DFT results

the thallium lanthanum oxide TlLaO₂ [R3̄m] was studied in DFT-r2SCAN, where its r2SCAN electronic dielectric constant equals 5.95.
Within DFT-r2SCAN, SrBeGe₂S₆ [P1] is found to have a r2SCAN electronic dielectric constant of 5.42.
Within DFT-r2SCAN, Sr2YTaO6 [R-3] is found to have a r2SCAN electronic dielectric constant of 4.04.
Within DFT-r2SCAN, titanium(IV) oxide(B) [C2/m] is found to have a r2SCAN electronic dielectric constant of 5.51. Experimentally, TiO2 (rutile, P42/mnm) has an electronic permittivity of 7.37 (weighted mean over directions).